Relaxed structures from a DFT study of interstitial Si in InAl3P4 (P-43m)

They can include metastable forms and reference structures, such as a clean host or a free molecule. Learned potentials proposed many of the starting structures, and made any amorphous part.

A periodic cell (Al18In6P24Si, charge +2), relaxed in r2SCAN with forces of up to 0.17 eV/Å left:
49
Lattice="-5.5794 -5.5794 5.5794 -5.5794 5.5794 5.5794 -5.5794 0 -11.1589" pbc="T T T"
P -7.091 1.429 -7.031
Al -8.377 -2.777 -5.71
In -5.51 0.077 -5.644
Al -8.394 2.788 -5.593
P -9.714 -4.142 -4.135
P -7.019 -1.43 -4.139
P -9.736 1.48 -4.15
Al -11.297 -2.791 -2.794
Si -8.364 -2.792 -2.794
Al -2.771 -0.005 -2.763
Al -8.369 0.142 -2.79
Al -11.177 2.793 -2.808
P -12.618 1.443 -1.499
P -7.025 -4.14 -1.449
P -9.717 -1.433 -1.448
P -4.097 -1.436 -1.419
P -7.006 1.481 -1.428
P -9.721 4.061 -1.434
In -5.566 0.003 0.013
Al -8.347 2.786 0.017
Al -8.369 -2.777 0.127
In -11.224 0.071 0.056
P -12.598 -1.51 1.432
P -9.702 -4.132 1.502
P -1.473 -1.458 1.468
P -7.01 -1.434 1.483
P -9.657 1.426 1.45
P -4.13 1.466 1.452
P -7.052 4.121 1.475
Al -11.148 -2.784 2.807
Al -5.585 -2.807 2.789
Al -13.953 -0.143 2.791
Al -8.343 -0.003 2.82
Al -2.82 -0.004 2.76
Al -11.024 2.794 2.793
Al -5.582 2.784 2.791
P -7.033 -4.12 4.128
P -9.69 -1.46 4.111
P -4.156 -1.436 4.092
P -7.034 1.467 4.128
In -5.64 5.502 5.513
Al -8.382 -2.804 5.574
In -11.1 -0.076 5.643
In -5.593 0.003 5.563
Al -8.362 2.775 5.588
P -7.062 -1.437 6.999
P -9.711 1.458 7.035
Al -8.391 -0.008 8.343
P -9.689 -1.461 9.684

A periodic cell (Al18In6P24Si, charge +4), relaxed in r2SCAN with forces of up to 0.15 eV/Å left:
49
Lattice="-5.5794 -5.5794 5.5794 -5.5794 5.5794 5.5794 -5.5794 0 -11.1589" pbc="T T T"
Al -8.292 -0.13 -8.414
P -6.885 1.51 -7.08
P -9.642 -1.477 -7.035
In -11.017 0.095 -5.685
Al -8.294 -2.75 -5.565
In -11.205 -5.491 -5.495
In -5.416 -0.102 -5.465
Al -8.297 2.844 -5.427
P -12.531 4.063 -4.153
P -9.66 -4.088 -4.083
P -12.455 -1.5 -4.075
P -6.988 -1.456 -4.104
P -9.65 1.439 -4.105
Al -13.945 -2.79 -2.789
Si -10.972 -2.776 -2.777
Al -8.304 -0.004 -2.799
Al -2.753 -0.004 -2.81
Al -11.088 2.791 -2.764
Al -13.875 0.145 -2.748
P -9.669 -1.481 -1.469
P -4.052 -1.457 -1.471
P -7.009 1.464 -1.456
P -9.644 4.125 -1.464
P -6.965 -4.113 -1.443
P -15.243 -1.44 -1.436
P -12.534 1.482 -1.404
In -5.638 -0.11 -0.116
Al -8.303 -2.83 0.006
In -11.105 -0.003 0.022
Al -8.335 2.774 0.006
P -9.651 1.442 1.448
P -4.08 1.442 1.442
P -7.015 4.145 1.422
P -9.66 -4.096 1.471
P -6.994 -1.463 1.46
P -12.546 -1.405 1.506
Al -5.506 -2.791 2.742
Al -11.114 -2.793 2.816
Al -8.342 -0.019 2.763
Al -11.092 2.768 2.79
Al -5.697 2.794 2.783
Al -13.879 0.019 2.859
P -6.945 -4.145 4.065
P -9.655 -1.445 4.128
P -7.036 1.42 4.13
Al -8.3 -2.822 5.434
In -11.114 -0.007 5.572
Al -8.342 2.781 5.561
P -9.644 1.441 7.009

A periodic cell (Al18In6P24Si, charge -2), relaxed in r2SCAN:
49
Lattice="-5.5794 -5.5794 5.5794 -5.5794 5.5794 5.5794 -5.5794 0 -11.1589" pbc="T T T"
P -9.602 4.034 -7.081
P -7.045 1.383 -6.993
Al -8.724 -3.252 -6.683
In -10.595 -5.086 -5.886
In -11.023 -0.09 -5.599
Al -8.327 2.734 -5.571
In -5.689 -0.122 -5.493
Si -7.883 -3.274 -4.498
P -12.349 4.296 -4.328
P -9.6 1.395 -4.146
P -4.181 1.374 -4.095
P -6.99 -1.375 -3.689
P -9.723 -4.209 -3.583
Al -11.067 2.835 -2.983
Al -2.801 -0.052 -2.763
Al -5.603 2.75 -2.767
Al -11.18 -2.733 -2.568
Al -8.48 0.035 -2.543
P -12.41 1.268 -1.969
P -7.056 -4.174 -1.283
P -4.045 -1.49 -1.342
P -7.039 1.48 -1.344
P -9.776 3.954 -1.293
P -9.887 -1.313 -1.192
Al -8.488 -2.785 0.031
In -5.565 -0.035 0.029
Al -8.361 2.74 0.147
In -11.583 0.422 0.293
P -7.081 -1.482 1.422
P -4.085 1.485 1.375
P -6.995 4.087 1.533
P -12.68 -1.5 1.552
P -9.679 1.458 1.605
Al -2.647 0.044 2.582
Al -5.586 -2.829 2.689
Al -8.34 -0.039 2.828
Al -5.519 2.718 2.825
Al -11.122 2.737 3.001
Al -13.96 -0.16 3.077
P -4.159 -1.295 3.754
P -7.042 -4.149 4.033
P -9.71 -1.479 4.115
P -6.963 1.384 4.16
Al -8.334 -2.846 5.474
In -11.12 -0.042 5.644
Al -8.189 2.816 5.629
P -6.921 -1.63 6.914
P -9.604 1.432 6.982
Al -8.303 -0.185 8.176

A periodic cell (Al18In6P24Si, charge -1, atomic moments summing to 0.3 μB), relaxed in r2SCAN:
49
Lattice="-5.5794 -5.5794 5.5794 -5.5794 5.5794 5.5794 -5.5794 0 -11.1589" pbc="T T T"
P -7.063 1.467 -7.193
In -5.202 0.241 -5.996
Al -8.304 -2.592 -5.663
Al -8.411 2.675 -5.702
In -11.092 -5.535 -5.508
P -6.913 -1.227 -4.324
P -9.759 -3.764 -4.226
P -9.748 1.403 -4.207
Al -5.536 -2.532 -2.92
Al -8.348 -0.002 -2.868
Al -11.303 2.594 -2.865
Al -11.255 -2.612 -2.822
Al -2.696 0.038 -2.776
Al -5.524 2.683 -2.83
Al -8.076 4.463 -2.451
Si -8.847 -4.509 -2.307
P -4.063 -1.365 -1.475
P -9.759 -1.327 -1.465
P -12.805 1.407 -1.49
P -7.037 1.428 -1.471
P -6.976 -3.605 -1.425
P -9.933 3.6 -1.318
In -5.586 -0.005 -0.014
In -11.262 0.085 -0.001
Al -8.421 -2.573 0.077
Al -8.391 2.622 0.093
P -12.489 -1.753 1.238
P -4.157 1.489 1.425
P -7.072 4.115 1.422
P -9.582 -4.126 1.456
P -7.058 -1.326 1.537
P -9.791 1.409 1.559
Al -5.606 -2.762 2.75
Al -2.81 0.018 2.691
Al -5.625 2.806 2.767
Al -8.431 0.021 2.878
P -4.141 -1.4 4.02
P -9.749 -1.483 4.109
P -7.085 1.502 4.12
P -4.184 4.118 4.117
P -6.988 -4.085 4.167
In -11.414 -0.008 5.32
In -5.63 -0.016 5.493
Al -8.404 -2.762 5.573
Al -8.421 2.805 5.568
P -9.866 1.446 6.91
P -7.15 -1.344 6.989
P -7.038 4.115 7.008
Al -8.561 0.026 8.297

A periodic cell (Al18In6P24Si, charge +1, atomic moments summing to 0.3 μB), relaxed in r2SCAN with forces of up to 0.29 eV/Å left:
49
Lattice="-5.5794 -5.5794 5.5794 -5.5794 5.5794 5.5794 -5.5794 0 -11.1589" pbc="T T T"
P -7.072 1.45 -7.042
Al -8.383 -2.784 -5.678
In -5.548 0.072 -5.612
Al -8.375 2.788 -5.588
P -9.743 -4.157 -4.161
P -7.041 -1.463 -4.117
P -9.72 1.484 -4.14
Si -8.388 -2.934 -2.774
Al -11.267 -2.793 -2.797
Al -2.781 0.005 -2.78
Al -8.373 0.111 -2.788
Al -11.168 2.792 -2.794
P -9.711 -1.453 -1.454
P -12.624 1.464 -1.481
P -6.999 -4.156 -1.42
P -4.097 -1.429 -1.428
P -7.021 1.487 -1.444
P -9.726 4.087 -1.431
In -5.576 0.01 0
In -11.195 0.079 0.034
Al -8.363 2.789 0.01
Al -8.367 -2.786 0.097
P -12.597 -1.481 1.432
P -4.128 1.464 1.442
P -9.698 -4.115 1.48
P -1.471 -1.457 1.468
P -7.017 -1.427 1.475
P -9.671 1.454 1.464
P -7.048 4.122 1.473
Al -11.153 -2.785 2.789
Al -5.584 -2.785 2.787
Al -13.959 -0.12 2.797
Al -8.35 0.007 2.809
Al -2.81 0.009 2.767
Al -11.056 2.792 2.803
Al -5.582 2.779 2.788
P -7.032 -4.119 4.118
P -9.682 -1.464 4.108
P -4.144 -1.431 4.093
P -7.034 1.465 4.135
In -5.651 5.49 5.494
Al -8.369 -2.793 5.576
In -5.579 0.009 5.569
Al -8.367 2.786 5.586
In -11.078 -0.088 5.652
P -7.055 -1.425 7.005
P -9.707 1.462 7.043
Al -8.378 0.003 8.357
P -9.688 -1.467 9.679

A periodic cell (Al18In6P24Si, charge +1, atomic moments summing to 0.4 μB), relaxed in r2SCAN with forces of up to 0.15 eV/Å left:
49
Lattice="-5.5794 -5.5794 5.5794 -5.5794 5.5794 5.5794 -5.5794 0 -11.1589" pbc="T T T"
P -7.004 1.452 -7.172
Al -8.322 -2.587 -5.705
In -5.468 0.085 -5.727
Al -8.393 2.679 -5.715
In -11.119 -5.548 -5.558
P -9.79 -3.744 -4.28
P -7.002 -1.312 -4.209
P -9.736 1.442 -4.187
Al -5.498 -2.572 -2.883
Al -11.323 2.605 -2.857
Al -11.265 -2.592 -2.829
Al -8.39 0.032 -2.822
Al -2.704 0.044 -2.806
Al -5.508 2.668 -2.825
Al -8.493 4.429 -2.714
Si -8.755 -4.446 -2.445
P -4.059 -1.352 -1.479
P -9.764 -1.348 -1.452
P -12.787 1.399 -1.475
P -7.032 1.439 -1.468
P -6.921 -3.733 -1.417
P -9.993 3.619 -1.222
Al -8.391 -2.598 0.049
In -5.56 0.014 -0.004
In -11.251 0.091 0.019
Al -8.357 2.614 0.114
P -12.512 -1.716 1.296
P -9.6 -4.135 1.394
P -4.13 1.503 1.418
P -7.052 4.138 1.392
P -7.043 -1.346 1.501
P -9.764 1.408 1.553
Al -2.792 0.036 2.687
Al -5.608 2.807 2.747
Al -5.592 -2.741 2.751
Al -8.403 0.009 2.858
P -4.132 -1.364 4.014
P -6.991 -4.077 4.13
P -9.752 -1.476 4.093
P -7.066 1.503 4.095
P -4.166 4.114 4.107
In -11.23 0.031 5.474
In -5.615 0.015 5.496
Al -8.378 2.828 5.54
Al -8.391 -2.76 5.551
P -7.134 -1.338 6.97
P -9.78 1.5 6.95
P -7.022 4.129 7.008
Al -8.523 0.014 8.309

A periodic cell (Al18In6P24Si, charge +1, atomic moments summing to 0.4 μB), relaxed in r2SCAN with forces of up to 0.27 eV/Å left:
49
Lattice="-5.5794 -5.5794 5.5794 -5.5794 5.5794 5.5794 -5.5794 0 -11.1589" pbc="T T T"
P -7.092 1.428 -7.039
Al -8.432 -2.874 -5.628
In -5.617 0.024 -5.569
Al -8.379 2.848 -5.645
P -7.071 -1.565 -4.17
P -9.816 1.578 -4.231
P -9.733 -4.181 -4.15
P -4.19 1.396 -4.038
Al -11.214 -2.883 -2.844
Al -8.4 0.452 -2.844
Al -11.231 2.851 -2.797
Al -2.796 -0.018 -2.735
Si -7.467 -1.496 -1.879
P -7.052 -4.199 -1.462
P -9.751 -1.579 -1.484
P -4.133 -1.495 -1.462
P -12.616 1.438 -1.494
P -6.988 1.677 -1.403
P -9.756 4.136 -1.444
In -11.142 0.021 -0.038
In -5.623 -0.013 -0.034
Al -8.385 2.892 0.037
Al -8.422 -2.929 0.108
P -12.604 -1.443 1.405
P -1.512 -1.433 1.434
P -9.633 1.401 1.401
P -4.167 1.447 1.433
P -7.056 -1.496 1.454
P -7.045 4.16 1.494
Al -5.595 -2.824 2.778
Al -11.127 -2.684 2.786
Al -13.976 -0.037 2.764
Al -8.325 -0.012 2.789
Al -2.85 -0.004 2.768
Al -11.068 2.659 2.752
Al -5.59 2.784 2.779
P -7.054 -4.123 4.135
P -4.143 -1.486 4.104
P -9.663 -1.422 4.124
P -7.027 1.452 4.118
In -5.607 -0.05 5.548
In -5.612 5.548 5.549
Al -8.388 -2.803 5.582
In -11.142 -0.037 5.599
Al -8.381 2.764 5.574
P -7.046 -1.476 7.03
P -9.708 1.446 7.025
Al -8.378 -0.006 8.334
P -9.72 -1.435 9.657

A periodic cell (Al18In6P24Si), relaxed in r2SCAN with forces of up to 0.18 eV/Å left:
49
Lattice="-5.5794 -5.5794 5.5794 -5.5794 5.5794 5.5794 -5.5794 0 -11.1589" pbc="T T T"
P -6.875 1.413 -7.181
P -9.617 -1.405 -7.057
Al -8.092 3.156 -6.332
Al -8.334 -2.742 -5.572
In -11.062 0.059 -5.626
In -5.548 0.075 -5.476
P -9.123 3.173 -4.363
P -9.632 -4.097 -4.154
P -12.527 -1.38 -4.152
P -6.994 -1.442 -4.101
P -9.785 1.217 -3.757
Al -11.045 -2.755 -2.874
Al -2.696 0.03 -2.784
Al -5.455 2.743 -2.676
Al -11.141 2.891 -2.705
Al -8.246 -0.11 -2.613
P -4.069 -1.415 -1.518
P -12.631 1.536 -1.467
P -6.993 -4.024 -1.389
P -9.676 -1.504 -1.387
P -6.984 1.449 -1.372
P -9.696 4.211 -1.355
In -11.293 -0.083 -0.065
In -16.617 -0.022 -0.023
In -5.502 -0.02 0.011
Al -8.399 2.784 0.016
Al -8.32 -2.752 0.087
P -9.756 1.386 1.423
P -4.041 1.474 1.409
P -7.03 4.141 1.404
P -9.615 -4.105 1.517
P -6.982 -1.401 1.497
Si -12.647 -1.538 1.66
Al -2.727 0.006 2.71
Al -5.538 2.82 2.66
Al -5.516 -2.742 2.79
Al -8.328 0.05 2.792
Al -11.114 2.79 2.779
Al -13.924 0.12 2.895
P -6.94 -4.098 4.127
P -6.943 1.523 4.088
P -9.606 -1.412 4.164
Al -8.309 2.869 5.494
Al -8.264 -2.754 5.573
In -11.128 0.022 5.559
P -9.687 1.599 6.904
P -6.977 4.139 6.977
Al -8.297 0.22 8.164
P -9.715 -1.197 9.317

A periodic cell (Al18In6P24Si), relaxed in r2SCAN:
49
Lattice="-5.5794 -5.5794 5.5794 -5.5794 5.5794 5.5794 -5.5794 0 -11.1589" pbc="T T T"
P -7.047 -1.444 -9.682
P -9.715 -1.537 -7.02
P -7.254 1.316 -6.952
In -5.457 0.034 -5.668
Al -8.243 -2.776 -5.604
Al -8.477 2.8 -5.562
In -11.18 -5.525 -5.504
In -11.115 -0.168 -5.427
P -9.409 -4.256 -4.19
P -6.889 -1.416 -4.185
P -9.705 1.453 -4.093
Si -9.945 -2.18 -3.425
Al -12.104 -2.7 -2.867
Al -2.757 -0.017 -2.795
Al -8.211 0.058 -2.843
Al -11.135 2.803 -2.812
P -4.084 -1.466 -1.474
P -12.556 1.432 -1.523
P -6.93 1.523 -1.5
P -9.628 4.114 -1.514
P -9.35 -1.392 -1.386
In -11.084 -0.045 -0.104
Al -8.195 -2.835 0.031
In -5.588 -0.031 -0.048
Al -8.314 2.791 -0.037
P -12.544 -1.52 1.332
P -9.614 -4.13 1.411
P -9.656 1.442 1.387
P -4.186 1.431 1.448
P -7.01 4.122 1.445
P -7.01 -1.418 1.489
Al -11.102 -2.79 2.676
Al -11.079 2.785 2.736
Al -5.636 -2.76 2.824
Al -13.766 -0.093 2.774
Al -2.916 -0.082 2.768
Al -8.332 0.053 2.787
Al -5.613 2.777 2.818
P -9.744 -1.421 3.994
P -12.512 1.434 4.088
P -4.191 4.169 4.148
P -7.065 -4.114 4.156
P -6.984 1.415 4.189
Al -8.575 -2.823 5.459
In -11.105 -0.025 5.575
Al -8.342 2.785 5.573
P -7.557 -1.261 6.841
P -9.796 1.559 7.02
Al -8.549 0.143 8.401

A periodic cell (Al18In6P24Si, charge +3, atomic moments summing to 0.4 μB), relaxed in r2SCAN:
49
Lattice="-5.5794 -5.5794 5.5794 -5.5794 5.5794 5.5794 -5.5794 0 -11.1589" pbc="T T T"
P -7.069 1.536 -7.074
Al -8.427 2.902 -5.733
Al -8.393 -2.707 -5.618
In -5.656 0.172 -5.549
P -7.036 -1.405 -4.182
P -9.757 1.518 -4.168
P -9.719 -4.047 -4.13
Al -11.201 -2.704 -2.802
Al -5.595 -2.703 -2.829
Al -8.398 -0.06 -2.814
Al -2.797 0.089 -2.779
Al -8.391 2.814 -2.823
Al -11.322 2.898 -2.845
P -7.079 -4.044 -1.5
P -4.151 -1.384 -1.5
P -12.677 1.533 -1.492
P -7.04 1.519 -1.461
P -9.693 4.285 -1.523
P -9.758 -1.408 -1.449
In -11.132 0.18 -0.089
Al -8.401 -2.705 -0.009
In -5.515 -0.018 0.065
Al -8.371 2.901 0.098
P -9.701 -4.048 1.439
P -7.073 -1.388 1.437
P -1.525 -1.341 1.399
P -9.723 1.537 1.449
P -4.157 1.55 1.435
P -12.674 -1.288 1.467
P -7.039 4.245 1.456
Al -11.049 -2.682 2.796
Al -5.61 -2.726 2.766
Al -8.37 0.085 2.771
Al -2.843 0.084 2.761
Si -13.977 0.23 2.765
Al -5.609 2.871 2.763
P -7.054 -4.032 4.12
P -4.141 -1.392 4.092
P -9.688 -1.343 4.131
P -7.059 1.553 4.096
In -5.698 -0.019 5.459
Al -8.412 2.862 5.543
In -5.617 -5.502 5.551
Al -8.383 -2.717 5.569
In -11.177 0.077 5.552
P -7.063 -1.379 7.031
P -9.746 1.549 6.988
Al -8.421 0.092 8.306
P -9.757 -1.335 9.647

A periodic cell (Al18In6P24Si, charge +3, atomic moments summing to 0.5 μB), relaxed in r2SCAN:
49
Lattice="-5.5794 -5.5794 5.5794 -5.5794 5.5794 5.5794 -5.5794 0 -11.1589" pbc="T T T"
P -7.02 1.407 -7.055
P -9.689 -1.478 -7.028
Al -8.372 2.771 -5.708
Al -8.397 -2.815 -5.571
In -5.654 0.051 -5.48
P -9.729 -4.131 -4.131
P -12.618 -1.475 -4.081
P -7.015 -1.535 -4.126
P -9.685 1.44 -4.082
Al -11.165 -2.817 -2.791
Al -8.37 -0.179 -2.768
Al -11.321 2.768 -2.773
Si -8.365 2.758 -2.763
Al -2.758 -0.024 -2.737
P -4.114 -1.48 -1.453
P -7.048 1.439 -1.453
P -9.687 4.079 -1.45
P -7.005 -4.133 -1.404
P -9.717 -1.541 -1.411
P -12.664 1.4 -1.418
In -11.076 0.052 -0.055
Al -8.338 -2.817 0.037
In -5.482 -0.118 0.113
Al -8.361 2.768 0.179
P -1.489 -1.458 1.444
P -9.651 -4.181 1.465
P -12.625 -1.496 1.493
P -7.047 -1.475 1.49
P -9.714 1.408 1.526
P -4.123 1.449 1.479
P -7.008 4.122 1.506
Al -10.993 -2.809 2.816
Al -5.581 -2.825 2.812
Al -8.345 -0.029 2.836
Al -2.809 -0.028 2.791
Al -13.947 0.132 2.81
Al -11.151 2.765 2.836
Al -5.579 2.756 2.814
P -7.034 1.45 4.15
P -4.145 4.12 4.12
P -7.027 -4.14 4.153
P -9.666 -1.461 4.181
In -5.668 -0.116 5.511
Al -8.348 -2.825 5.608
In -11.142 -0.027 5.615
Al -8.387 2.754 5.601
In -5.59 5.553 5.587
P -9.711 1.439 7.054
Al -8.397 -0.024 8.362

A periodic cell (Al18In6P24Si, charge +1, atomic moments summing to 0.4 μB), relaxed in r2SCAN with forces of up to 0.17 eV/Å left:
49
Lattice="-5.5794 -5.5794 5.5794 -5.5794 5.5794 5.5794 -5.5794 0 -11.1589" pbc="T T T"
Al -8.264 0.135 -8.271
P -6.947 1.534 -6.969
Al -8.413 -2.765 -5.629
In -5.537 -0.017 -5.588
Al -8.372 2.848 -5.595
P -7.087 -1.407 -4.199
P -9.747 1.534 -4.188
P -9.718 -4.086 -4.138
Al -8.444 0.072 -2.885
Al -5.71 -2.79 -2.848
Al -11.169 -2.738 -2.829
Al -2.802 0.083 -2.824
Al -11.194 2.82 -2.818
P -7.072 -4.161 -1.487
P -9.744 -1.386 -1.509
P -4.21 -1.41 -1.531
P -12.645 1.488 -1.483
P -9.701 4.103 -1.485
P -7.01 1.418 -1.449
Si -6.599 -0.787 -1.017
Al -8.422 -2.785 -0.121
In -11.215 0.007 -0.026
Al -8.397 2.776 0.004
In -4.65 -0.54 0.901
P -9.697 -4.09 1.41
P -7.1 -1.397 1.356
P -1.484 -1.381 1.441
P -9.778 1.492 1.424
P -7.084 4.15 1.448
P -12.626 -1.451 1.467
P -3.992 1.697 1.577
Al -5.577 -2.775 2.74
Al -8.418 0.096 2.744
Al -11.138 -2.795 2.759
Al -13.984 -0.004 2.757
Al -5.622 2.88 2.815
P -7.034 -4.08 4.096
P -9.691 -1.428 4.062
P -4.143 -1.387 4.078
P -7.067 1.508 4.096
Al -8.331 -2.704 5.522
In -11.18 -0.021 5.543
In -5.595 0.05 5.545
In -5.577 -5.533 5.57
Al -8.399 2.805 5.577
P -7.028 -1.396 7
P -9.732 1.444 6.992
Al -8.38 0.027 8.344
P -9.71 -1.398 9.699

A periodic cell (Al18In6P24Si, charge +1, atomic moments summing to 0.4 μB), relaxed in r2SCAN with forces of up to 0.26 eV/Å left:
49
Lattice="-5.5794 -5.5794 5.5794 -5.5794 5.5794 5.5794 -5.5794 0 -11.1589" pbc="T T T"
P -7.019 1.444 -7.04
P -9.724 4.082 -6.999
Al -8.461 -2.787 -5.578
In -5.565 -0.023 -5.609
Al -8.279 2.837 -5.595
P -6.971 -1.543 -4.208
P -9.608 1.482 -4.155
P -9.72 -4.133 -4.109
P -12.643 -1.464 -4.087
Al -8.237 -0.119 -2.854
Al -11.598 2.786 -2.851
Al -11.158 -2.798 -2.786
Al -2.772 0.046 -2.779
Si -9.6 1.915 -1.877
P -6.989 -4.098 -1.48
P -9.669 -1.472 -1.499
P -4.122 -1.424 -1.495
P -6.979 1.476 -1.491
P -9.544 4.177 -1.492
P -12.833 1.379 -1.428
In -11.103 0.066 -0.079
Al -8.344 -2.79 -0.028
In -5.559 -0.014 0.002
Al -8.211 2.855 0.12
P -9.679 -4.14 1.408
P -12.525 -1.422 1.41
P -7.037 -1.446 1.44
P -1.578 -1.346 1.375
P -9.646 1.473 1.453
P -4.159 1.489 1.45
P -6.95 4.201 1.531
Al -11.102 -2.776 2.747
Al -13.835 0.052 2.717
Al -5.595 -2.759 2.789
Al -8.351 -0.003 2.791
Al -2.855 0.061 2.806
Al -11.105 2.78 2.77
Al -5.582 2.779 2.832
P -7.03 -4.089 4.136
P -9.686 -1.449 4.117
P -4.161 -1.402 4.146
P -7.051 1.463 4.147
Al -8.425 2.802 5.545
In -5.562 -5.556 5.556
Al -8.374 -2.777 5.585
In -11.134 0.022 5.552
In -5.646 -0.001 5.627
P -9.723 1.484 7.03
Al -8.485 -0.05 8.347

A periodic cell (Al18In6P24Si), relaxed in r2SCAN with forces of up to 0.11 eV/Å left:
49
Lattice="-5.5794 -5.5794 5.5794 -5.5794 5.5794 5.5794 -5.5794 0 -11.1589" pbc="T T T"
Al -8.368 -0.046 -8.344
P -6.987 1.365 -7.01
P -9.638 4.074 -6.941
Al -8.366 -2.848 -5.638
In -11.144 -0.102 -5.554
In -5.475 -0.146 -5.59
Al -8.269 2.738 -5.555
P -9.707 -4.143 -4.182
P -7.017 -1.562 -4.19
P -9.678 1.39 -4.158
P -12.608 -1.506 -4.068
Al -11.302 2.709 -3.008
Al -8.353 -0.135 -2.897
Al -11.149 -2.87 -2.778
Al -5.663 -2.853 -2.718
Al -2.832 0.024 -2.61
P -9.887 4.129 -1.861
P -6.959 1.285 -1.61
P -9.675 -1.526 -1.493
P -12.634 1.411 -1.532
P -7.131 -4.22 -1.401
P -4.222 -1.481 -1.372
Al -8.678 2.515 -0.746
In -11.039 0.083 -0.12
Al -8.406 -2.846 0.03
In -5.624 -0.029 0.113
P -8.809 3.496 1.246
P -1.575 -1.484 1.363
P -12.495 -1.414 1.39
P -9.696 -4.191 1.472
P -7.041 -1.56 1.492
P -4.146 1.423 1.538
Si -9.62 1.412 1.611
P -6.86 4.192 1.858
Al -11.127 -2.812 2.738
Al -13.928 -0.012 2.666
Al -5.584 -2.868 2.81
Al -8.321 -0.158 2.897
Al -5.505 2.668 3.009
P -4.127 -1.514 4.107
P -7.051 -4.096 4.222
P -9.736 -1.561 4.199
P -7.062 1.364 4.219
In -11.234 -0.098 5.593
Al -8.482 2.72 5.582
In -5.598 5.529 5.584
Al -8.388 -2.821 5.679
P -9.759 1.348 7.049
Al -8.392 -0.072 8.376

A periodic cell (Al36In12P48Si), relaxed in r2SCAN:
97
Lattice="5.5794 11.1589 5.5794 5.5794 5.5794 -11.1589 -5.5794 11.1589 -5.5794" pbc="T T T"
Al 2.745 15.683 -13.901
Si 2.219 17.853 -13.362
P 1.261 14.732 -12.435
In 0.241 16.843 -11.406
Al 2.798 8.368 -11.159
Al -2.759 13.981 -11.125
Al 2.771 19.638 -11.104
Al 2.829 13.735 -11.039
P -1.337 15.348 -9.807
P 4.076 9.753 -9.714
P 4.104 15.279 -9.743
P 1.478 18.217 -9.687
P 1.425 12.528 -9.607
P 4.12 20.921 -9.649
Al 0.023 8.363 -8.387
Al 5.531 8.47 -8.365
Al -0.011 13.979 -8.404
Al 5.579 13.962 -8.393
Al 2.783 16.736 -8.377
Al 5.571 19.531 -8.377
Al 5.448 24.884 -8.412
Al 2.761 11.119 -8.312
Al 2.718 22.289 -8.34
P 4.106 7.053 -7.08
P -1.457 12.632 -7.056
P 4.108 12.634 -7.067
P 1.437 9.676 -6.991
P 7.022 9.78 -7.029
P 1.446 15.293 -7.045
P 7.036 15.283 -7.045
P 4.122 18.192 -7.049
P 1.411 20.827 -7.027
P 7.034 20.845 -7.037
P 4.016 23.688 -6.997
Al -2.738 14.06 -5.667
Al 2.802 8.346 -5.583
In -0.023 11.189 -5.58
In 5.566 11.223 -5.578
Al 2.783 13.948 -5.61
Al 8.375 13.957 -5.583
In 5.583 16.744 -5.593
In 0.016 16.8 -5.615
Al 2.793 19.526 -5.588
In 5.577 22.305 -5.581
In -5.528 11.164 -5.533
P -1.308 9.415 -4.284
P 1.524 6.969 -4.15
P -4.17 12.897 -4.234
P 4.131 15.262 -4.161
P -1.433 15.35 -4.158
P 4.13 9.711 -4.15
P 1.457 12.619 -4.136
P 7.04 12.635 -4.113
P 9.731 15.266 -4.11
P 1.468 18.212 -4.123
P 7.053 18.183 -4.137
P 4.127 20.846 -4.126
Al 2.873 5.537 -2.859
Al 0.082 14.068 -2.856
Al 0.014 2.774 -2.789
Al 0.097 8.233 -2.788
Al 5.558 8.354 -2.802
Al 2.79 11.149 -2.809
Al 5.576 13.951 -2.791
Al 2.821 16.728 -2.844
Al 8.37 16.724 -2.79
Al 0.006 19.544 -2.793
Al 2.8 22.311 -2.797
P 1.476 4.162 -1.528
P -1.427 6.977 -1.463
P 4.096 7.048 -1.481
P 1.432 9.708 -1.482
P 4.116 12.609 -1.472
P 1.513 15.32 -1.472
P 7.046 15.264 -1.459
P 4.164 18.138 -1.528
P -1.45 18.214 -1.466
P -1.343 12.928 -1.4
P 1.477 20.859 -1.444
In -0.05 11.18 -0.059
Al 2.782 19.39 -0.102
In 0.04 5.542 0.003
Al 2.782 8.385 -0.015
In 5.584 11.173 -0.001
Al 2.791 13.938 -0.012
In -0.023 16.703 -0.039
In 5.591 16.715 -0.01
P 1.457 7.053 1.439
P 4.124 9.711 1.446
P 1.436 12.608 1.435
P 4.134 15.255 1.447
P 1.454 18.131 1.419
P 7.051 12.617 1.458
Al 2.789 5.613 2.782
Al 2.791 11.161 2.784
Al 2.793 16.697 2.78
P 4.144 12.602 4.139
